Calculated properties

## In2Ge2O7 [Fd-3m], B substituting for Ge, 1 in 8
PBEsol results
net spin moment of the cell: 1 μB
largest spin moment on one atom: 0.274 μB

## Cs2TeOF4 [Cmcm], Sb(Te) center, 1 of 4 replaced
r2SCAN results
net spin moment of the cell: 1 μB
largest spin moment on one atom: 0.123 μB

## Sr2Fe2OS2F2 [I4/mmm], V(O)^0 center, 36 atoms/cell
HSE06 results
remark: doubtful
net spin moment of the cell: 29.99 μB

## AgNCO [P21/m], Ta(Ag) center, 1 of 8 replaced
vdW-DF2 results
net spin moment of the cell: 2 μB
largest spin moment on one atom: 1.074 μB

## ScAl2CNO [R-3m], Ti(Sc) center (next to 6 C), 1 of 6 replaced
r2SCAN results
remark: doubtful
net spin moment of the cell: 0.349 μB
largest spin moment on one atom: 0.143 μB

## CsRb2Au3As2 [R-3m], V(As)^0 center, 32 atoms/cell
r2SCAN results
remark: doubtful
net spin moment of the cell: 0.250 μB
largest spin moment on one atom: 0.014 μB

## low cristobalite (silica), H(O) center, 1 of 32 replaced
PBEsol results
net spin moment of the cell: 1 μB
largest spin moment on one atom: 0.133 μB

## UPt2Si2 [Fmmm], Lu(U) center, 1 of 6 replaced
PBEsol+D3(BJ)-ATM results
remark: doubtful: the moment doesn't fit the electron count, so bands are partly filled on this k-mesh
net spin moment of the cell: 2.703 μB
largest spin moment on one atom: 1.970 μB

## ordered In0.375Ga0.625Se [P3m1], Sn(Ga) center (site 4 of 5), 1 of 15 replaced
r2SCAN+rVV10 results
remark: doubtful
net spin moment of the cell: 0.333 μB
largest spin moment on one atom: 0.053 μB

## Y2CBr2 [R-3m], As(C) center, 1 of 7 replaced
r2SCAN+D3(BJ) results
remark: doubtful
net spin moment of the cell: 0.316 μB
largest spin moment on one atom: 0.011 μB

## Cs2UO4 [Cmmm], neutral O vacancy (4-fold site), 28-atom cell
PBEsol results
net spin moment of the cell: 2 μB
largest spin moment on one atom: 0.388 μB

## rhombohedral potassium niobate [R3m], Mg(Nb) center, 14.3% Mg substitution
LDA results
remark: doubtful: the k-mesh, or the interpolation on it, may be too coarse
net spin moment of the cell: 0.996 μB
largest spin moment on one atom: 0.037 μB

## K3H2F [I4/mmm], neutral K vacancy (next to 4 F and 2 H), 30-atom cell
PBEsol results
net spin moment of the cell: 1 μB
largest spin moment on one atom: 0.154 μB

## hafnium trisulfide [P21/m], Ir(Hf) center, 12.5% Ir substitution
rVV10 results
net spin moment of the cell: 1 μB
largest spin moment on one atom: 0.273 μB

## potassium chromium disulfide [R3m], Ti(Cr) center, 1 of 7 replaced
r2SCAN results
net spin moment of the cell: 19 μB
largest spin moment on one atom: 2.981 μB

## SnSi6 [C2/m], V(Si)^0 center (site 2 of 6), 42 atoms/cell
optB88-vdW results
remark: doubtful
net spin moment of the cell: 0.469 μB
largest spin moment on one atom: 0.122 μB

## Cs3HSe2O8 [C2/m], P substituting for O (site 2 of 3), 3.12% P
r2SCAN results
net spin moment of the cell: 1 μB
largest spin moment on one atom: 0.134 μB

## Ni2AlO4 [I41/amd], neutral Al vacancy, 28-atom cell
HISS results
net spin moment of the cell: 9 μB
largest spin moment on one atom: 1.437 μB

## ordered MoS0.5SeTe0.5 [P3m1], Cl(Se) center (site 1 of 2), 25% Cl substitution
r2SCAN+rVV10+SOC results
net spin moment of the cell: 0.995 μB
largest spin moment on one atom: 0.856 μB
largest orbital moment on one atom, in size: 0.037 μB

## ordered AlP0.5As0.5 [P-4m2], Si(As) center, 1 of 8 replaced
r2SCAN results
remark: doubtful
net spin moment of the cell: 0.333 μB
largest spin moment on one atom: 0.062 μB

## CrGaSe3 [P-1], Ge(Ga) center, 1 of 6 replaced
r2SCAN+rVV10 results
net spin moment of the cell: 17 μB
largest spin moment on one atom: 3.043 μB

## BeCdSe2 [Pna21], Bi(Se) center (site 1 of 2), 1 of 16 replaced
r2SCAN results
net spin moment of the cell: 1 μB
largest spin moment on one atom: 0.198 μB

## W2MoVTe8 [P3m1], Sb(Te) center (site 3 of 8), 1 of 24 replaced
r2SCAN results
net spin moment of the cell: 4 μB
largest spin moment on one atom: 1.430 μB

## Ba2LaTaO6 [R-3], Mg(Ta) center, 1 of 4 replaced
r2SCAN results
net spin moment of the cell: 3 μB
largest spin moment on one atom: 0.426 μB

## tetragonal scheelite bismuth vanadate, Mn(V) center, 1 of 4 replaced
PBEsol+SOC results
net spin moment of the cell: 1.99 μB
largest spin moment on one atom: 1.549 μB
largest orbital moment on one atom, in size: 0.030 μB

## RbUO3 [Pm-3m], Rb-site K, 1 in 7
PBEsol results
net spin moment of the cell: 7 μB
largest spin moment on one atom: 0.849 μB

## Sr3GeO5 [I4/mcm], Ga(Ge) center, 1 of 4 replaced
TASK results
net spin moment of the cell: 1 μB
largest spin moment on one atom: 0.203 μB

## K6Fe2O5 [Cm], V(K)^0 center (4-fold site), 26 atoms/cell
TPSS results
net spin moment of the cell: 1 μB
largest spin moment on one atom: 3.316 μB

## SbVO4 [I41md], neutral vanadium on the antimony site, 24 atoms/cell
r2SCAN-L results
net spin moment of the cell: 8 μB
largest spin moment on one atom: 1.713 μB

## pseudobrookite-type aluminum titanate, Fe(Ti) center, 1 of 6 replaced
PBEsol results
net spin moment of the cell: 4 μB
largest spin moment on one atom: 2.938 μB

## Na2CaSnBr6 [R3], Mg(Na) center (site 2 of 2), 1 of 6 replaced
HLE16 results
net spin moment of the cell: 1 μB
largest spin moment on one atom: 0.470 μB

## ordered Mg0.25Cd0.5Zn0.25Se [P-42m], V(Zn)^0 center, 32 atoms/cell
HSE06 results
remark: doubtful
net spin moment of the cell: 0.250 μB
largest spin moment on one atom: 0.032 μB